At the RPBE//rev-vdW-DF2 level, the fragmentation of a C6 chain adsorbed on Ir(211) into surface-bound CCCCC and an adsorbed carbon monomer (chain-C6: a chain of bare carbon atoms) (remark: not checked against measurements) shows a reaction energy (each species adsorbed separately) of -0.82 eV.

According to rev-vdW-DF2, the conversion of adsorbed MoCl$_4$ and adsorbed boron into adsorbed MoCl$_3$ and adsorbed BCl on Mo(110) (remark: this method puts whole depositions too far uphill) has a reaction energy (each species adsorbed separately) of 0.94 eV.

At the RPBE//rev-vdW-DF2 level, the decomposition of chemisorbed or physisorbed CHNH to surface-bound HCN and H on Ni/Si-terminated NiSi(111) (remark: not checked against measurements) shows a reaction energy (each species adsorbed separately) of -0.20 eV.

According to rev-vdW-DF2, Rh(CH$_2$CHCH$_2$)$_3$(a) → Rh(CH$_2$CHCH$_2$)$_2$(CH$_2$CHCH)(a) + H(a) on the Rh(211) facet (remark: this method puts whole depositions too far uphill) has a reaction energy (each species adsorbed separately) of -0.57 eV.

According to RPBE//r2SCAN+rVV10, the etch step F2(g) → F (on a further Si and a further Si) + F (on its neighbour Si), with the surface's Si-Si parted (the first reaction of F2 near the Ge-Si dimer bond of (*Si)2(*SiH)GeH; Ge in place of the reacting Si atom) on (2×1) Si(100) with H on every dimer atom, one each (surface area of 1.18 nm² per cell) (remark: not checked against measurements) has a reaction energy (from the separated reactants to the product) of -5.04 eV.

According to rev-vdW-DF2, the decomposition of surface-bound CH$_2$C(CH$_2$)N to surface-bound CH$_2$CN and CH$_2$ on silicon-terminated NiSi$_2$(111) (remark: not checked against measurements) has a reaction energy (each species adsorbed separately) of 1.21 eV.

According to RPBE//rev-vdW-DF2, the reaction NH3* + F* → NH2* + HF* on Al-terminated RuAl(100) (remark: not checked against measurements) has a reaction energy (each species adsorbed separately) of 1.53 eV.

At the ωB97M-V//r2SCAN+rVV10 level, the reaction EtSH → SEt* + H* (by S-H scission, opening one of the surface's Si-N bonds; EtSH = ethanethiol) on amorphous Si3N4 with 4.3 NH2 and 4.3 NH per nm² (1.16 nm² cell) (remark: not checked against measurements; its edge-sharing tetrahedra may be unusually reactive; one patch of a glass that a learned potential made; the slab has a lower form) shows a reaction energy (from the separated reactants to the adsorbed products) of -0.48 eV.

At the RPBE//rev-vdW-DF2 level, the reaction WF3* → WF2* + F* on Si-terminated tetragonal WSi2(112) (remark: this method puts whole depositions too far uphill) shows a reaction energy (each species adsorbed separately) of -1.55 eV.

According to optB88-vdW//r2SCAN+rVV10, the reaction O-H* + Mo(NMe2)4 → O-Mo(NMe2)3* + HNMe2 (Mo(NMe2)4 = tetrakis(dimethylamido)molybdenum) on a-Al$_2$O$_3$ (7.2 OH/nm²) (A = 1.11 nm² per cell) (remark: not checked against measurements; a structure isn't fully relaxed; one patch of a glass that a learned potential made; the slab has a lower form) has a reaction energy (from the separated reactants to the adsorbed products) of -1.56 eV and a desorption energy of the gaseous product of 0.68 eV.

At the optB88-vdW//rev-vdW-DF2 level, the reaction Ru(Me-amd)2(CO)* → Ru(Me-amd)(CO)* + Me-amd* on Ru(10-15) (Me-amd: N,N'-dimethylacetamidinate) (remark: this method puts whole depositions too far uphill) shows a reaction energy (each species adsorbed separately) of -0.59 eV.

At the rev-vdW-DF2 on r2SCAN+rVV10 geometries level, the reaction B-C + H2O → B-OH + H-C of one molecule with one B-C bond in SiBCN glass (H atomic fraction 8%, model stoichiometry Si$_{28}$B$_{24}$N$_{54}$C$_8$H$_{10}$) (on average for 3 bonds taken as representative) (remark: the same calculation in r2SCAN+rVV10 missed its lab check on reaction energies; the glass is a bond-switching model; this glass's gap and easiest reactions may be those of defects; many such bonds gave no path) shows a reaction energy (from the free gas and the empty glass, negative if favourable) of -0.11 eV.

According to optB88-vdW//rev-vdW-DF2, CHC* → C2* + H* on the Si-terminated C54-TiSi$_2$(111) surface (remark: not checked against measurements) has a reaction energy (each species adsorbed separately) of 0.41 eV.

According to optB88-vdW//r2SCAN+rVV10, the reaction [C4H10O3P]* + MoCl5 → Cl* + [C4H10O3P]MoCl4* at a full inhibitor layer of butylphosphonic acid (bound by BuPO3H2 → PC4H10O3* + ½ H2; 5.4 per nm²), less one molecule per cell, on bare Cu(111) (1.48 nm² cell) (remark: not checked against measurements; the reference layer relaxed to a lower form) has a reaction energy (from the separated reactants to the adsorbed products) of -0.29 eV.

At the r2SCAN+rVV10 level, the reaction Si-H + HF → Si-F + H2 of one molecule with one Si-H bond in amorphous hydrogenated silicon carbonitride (a-SiCN:H) containing 39 at.% hydrogen (Si$_{36}$N$_{22}$C$_{28}$H$_{54}$ model) (attack at Si bearing 1 H, 2 N and 1 C, leaving H attached to 1 Si, at one 1.49 Å bond selected for a low-energy TS) (remark: this method missed its lab check on reaction energies; the glass is a bond-switching model) shows a reaction energy (from the free gas and the empty glass, with the by-product removed to the gas, negative if favourable) of -1.64 eV.

According to RPBE//rev-vdW-DF2, the decomposition of chemisorbed or physisorbed CH$_3$N to surface-bound CH$_3$ and N on Al/Rh-terminated RhAl(110) (remark: not checked against measurements) has a reaction energy (each species adsorbed separately) of 0.98 eV.

According to r2SCAN+rVV10, the reaction [C2H5O]* + MoCl5 → Cl* + [C2H5O]MoCl4 at a full inhibitor layer of ethanol (bound by EtOH + OH* → C2H5O* + H2O; 5.9 per nm²), less one molecule per cell, on a-HfO$_2$ (6.7 OH/nm²) (A = 1.19 nm² per cell) (remark: not checked against measurements; in the adsorbed product the ligand only bridges to the surface; one patch of a glass that a learned potential made) has a reaction energy (from the separated reactants to the adsorbed products) of -2.05 eV.

According to r2SCAN+rVV10//rev-vdW-DF2, SiF₂I₂* ⟶ SiFI₂* + F* at the Si-terminated (011) facet of IrSi (lattice constants b < a < c) (remark: not checked against measurements) has a reaction energy (each species adsorbed separately) of -1.93 eV.

At the RPBE//r2SCAN+rVV10 level, the reaction O-H* + (O)2GaMe* → (O)3Ga* + CH4 (later ligand exchange; following O-H* + GaMe3 → O-GaMe2* + CH4 and then O-H* + O-GaMe2* → (O)2GaMe* + CH4; the grafted Ga is bonded to two O of the surface) on a-SiO$_2$ with 4.1 OH/nm² (A = 1.45 nm² per surface cell) (remark: not checked against measurements; may be largely strain; one patch of a glass that a learned potential made) shows a reaction energy (to the separated products) of 1.09 eV, a reaction energy (to the adsorbed products, before desorption) of 1.21 eV and a desorption energy of the gaseous product of -0.12 eV.

At the optB88-vdW//rev-vdW-DF2 level, the decomposition of surface-bound Ta(CH$_3$O)$_5$ to surface-bound Ta(CH$_3$O)$_4$ and CH$_3$O on aluminum-terminated Al$_3$Ta(110) (remark: this method puts whole depositions too far uphill) shows a reaction energy (each species adsorbed separately) of -0.15 eV.

At the RPBE//rev-vdW-DF2 level, the reaction CoCp2* → Co(cyclo[CCHCHCHCH])(Cp)* + H* on Al/Co-terminated CoAl(110) (remark: this method puts whole depositions too far uphill; the program warned about an electronic state; may include the slab's own magnetism) shows a reaction energy (each species adsorbed separately) of -1.45 eV.

According to optB88-vdW//rev-vdW-DF2, the reaction CH3CH2OH* → CH3CHOH* + H* on W(110) (remark: not checked against measurements) has a reaction energy (each species adsorbed separately) of -0.41 eV.

At the rev-vdW-DF2 level, the reaction CHCHCCH* → CHCHCC* + H* on Co/Si-terminated CoSi2(110) (remark: not checked against measurements) shows a reaction energy (each species adsorbed separately) of 0.90 eV.

According to r2SCAN+rVV10//rev-vdW-DF2, the Langmuir–Hinshelwood step ZnCl(a) + H(a) → Zn(a) + HCl(a) on the (111) face of Ni (remark: this method puts whole depositions too far uphill) has a reaction energy (each species adsorbed separately) of 1.71 eV.

According to r2SCAN+rVV10, the reaction Ru(CO)3(tmm·H)* + H2 → Ru(CO)2(tmm·H)(H2)* + CO on hydroxylated monoclinic ZrO2(-111), with 4.5 bridging OH per nm², carrying the product of O-H* + Ru(tmm)(CO)3 → O-Ru(CO)3(tmm·H)* (1.33 nm² cell) (remark: not checked against measurements) has a reaction energy (from the separated reactants to the adsorbed products) of 0.62 eV, a reaction energy (from the separated reactants to the separated products) of 1.10 eV and a desorption energy of the gaseous product of 0.48 eV.

According to rev-vdW-DF2, scission of surface-bound Sc(CH$_3$)I$_2$ into surface-bound ScI$_2$ and CH$_3$ on the Al/Sc termination of Al$_3$Sc(111) (remark: this method puts whole depositions too far uphill) has a reaction energy (each species adsorbed separately) of 0.19 eV.

According to PBE0-D3(BJ) on r2SCAN+rVV10 geometries, the reaction Si-N + NH3 → Si-NH2 + H-N of one molecule with one Si-N bond in Si$_4$O$_5$N$_2$ with an amorphous structure (at one 1.84 Å bond picked for a low transition state and for a low product, with the attacked Si bonded to 3 O and 1 N, and the leaving N to 3 Si at angles of 110° and 142° to the bond) (remark: the same calculation in r2SCAN+rVV10 missed its lab check on reaction energies; a learned potential made the glass; the molecule falls apart with no barrier) has a reaction energy (from the free gas and the empty glass, negative if favourable) of -2.00 eV.

At the optB88-vdW//rev-vdW-DF2 level, the reaction AlH(CH3)Br* → Al(CH3)Br* + H* on Al-terminated Al3Ti(110) (remark: this method puts whole depositions too far uphill) shows a reaction energy (each species adsorbed separately) of 0.04 eV.

At the r2SCAN+rVV10//rev-vdW-DF2 level, the MoSi$_2$(10$\bar{1}$1) surface reaction SiHI* → SiH* + I* (hexagonal crystal structure, Si-terminated slab) (remark: not checked against measurements; the surface itself rearranges) shows a reaction energy (each species adsorbed separately) of -0.71 eV.

According to optB88-vdW//rev-vdW-DF2, CH$_3$CH$_2$CH$_2$* -> CH$_3$CHCH$_2$* + H* on δ-Ni$_2$Si(100) with Ni termination, in the b < a < c setting (remark: not checked against measurements) has a reaction energy (each species adsorbed separately) of -0.23 eV.

According to r2SCAN+rVV10, the reaction [C2H3O2]* + MoOCl4 → Cl* + [C2H3O2]MoOCl3* at a full inhibitor layer of acetic acid (bound by AcOH → C2H3O2* + ½ H2; 5.6 per nm²) on clean (100)-oriented TiN surface (A = 1.78 nm² per cell) (remark: not checked against measurements) has a reaction energy (from the separated reactants to the adsorbed products) of -1.72 eV.

According to r2SCAN+rVV10, the reaction Si-O + NH3 → Si-NH2 + H-O of one molecule with one Si-O bond in amorphous organosilicate dielectric (SiCOH) averaging 0.67 methyl groups per silicon atom (simulated as Si$_{27}$C$_{18}$O$_{45}$H$_{54}$) (scissile bond of 1.64 Å chosen to give a low-energy transition structure, attacked Si center bearing 3 O and 1 C, departing O 2-fold coordinated by Si with a bond angle of 130°) (remark: this method missed its lab check on reaction energies; the glass is a bond-switching model) has a reaction energy (from the free gas and the empty glass, negative if favourable) of 0.17 eV.